Computed values

The (010) surface plane of sodium indium sulfide Na3InS3 in C2/c was studied in r2SCAN+rVV10, where its surface formation energy equals 0.38 J/m².

Within r²SCAN, the (110) surface of Al11O15N in P1 (remark: may be polar) is found to have a surface formation energy of 1.86 J/m².

The (100) surface plane of indium hafnium nitride InHf6N3 in P2_1/m was studied in GGA-PBEsol, where its surface formation energy equals 1.61 J/m².

The (010) surface plane of ordered Hg0.25Zn0.75Se in Pmn2_1 was studied in r²SCAN, where its surface formation energy equals 0.29 J/m².